According to PET-OMat-S (machine-learned potential), ZnHgCdTe3 [Cm, no. 8] (ordered Cm structure with 57% unlike-atom pairs) has a total energy minus that of the Cm configuration in which 71% of pairs are unlike of -0.496 meV atom⁻¹.